crystal	symmetry	case	method	remark	result
amorphous Ga-Zn oxide (Ga:Zn = 5:1)	-	O atom (bonded to 3 Ga; 2.94 Å from the defect) at an O vacancy (charge 0; the missing O was bonded to 2 Ga and 1 Zn; nearest metals Ga at 1.4 Å, Ga at 1.6 Å, Zn at 2.3 Å, Ga at 2.8 Å and Ga at 3.2 Å)	r2SCAN	not checked against measurements; a learned potential made the glass; with the core hole its sign may differ	initial-state O 1s binding-energy shift (relative to its element's mean in the defect-free film) 0.22 eV; initial-state O 1s binding-energy shift (relative to the same atom without the defect) -0.24 eV
CuAu-I ordered InGaAs2	P-4m2	S on As's site next to a vacancy of In, an ordered alloy, in its lowest form at each charge	HSE06	the spin is unsure; not checked against measurements	lowest principal value of the elastic dipole (positive if it expands the crystal) (charge 0) -13.7 eV; middle principal value of the elastic dipole (positive if it expands the crystal) (charge 0) -9.1 eV; highest principal value of the elastic dipole (positive if it expands the crystal) (charge 0) -3.0 eV